{"compound": "(001) face of silicon (2×1 structure, rest of the surface covered with H)", "system": "band of the Si-H stretch of SiH2 bonded to C and Cl (2 modes per cell) at the reacting site after the step SiH2Cl2(g) → SiH2Cl* + Cl* (at the two atoms of one dimer (bare Si and bare C)), 2.4 nm² cell", "method": "rev-vdW-DF2", "remark": "not checked against measurements; the product may have lower forms", "infrared intensity (per cell, field normal to the surface) [km/mol]": 4.3}
{"compound": "α-cristobalite SiO2(101) with a single-silanol density of 4.9 nm⁻²", "system": "band of the bend of OH bonded to Hf and Si (one mode per cell) at the reacting site before the step O-HfI3* + H → O-HfI2* + HI (earlier: HfI4 binds at O-H and loses I as HI), 1.6 nm² cell", "method": "DFT (PBEsol)", "remark": "not checked against measurements", "infrared intensity (per cell, field normal to the surface) [km/mol]": 100}
{"compound": "β-Si3N4(0001) (NH2: 6.0 nm⁻², NH: 6.0 nm⁻²)", "system": "band of the scissor of NH2 bonded to Si (2 modes per cell) at the reacting site after the step N-H* + Ru(EtCp)(dmpd) → N-Ru(EtCp)* + Hdmpd (dmpd = 2,4-dimethylpentadienyl), 1.5 nm² cell", "method": "r2SCAN+rVV10", "remark": "not checked against measurements; the product may have lower forms", "infrared intensity (per cell, field normal to the surface) [km/mol]": 11}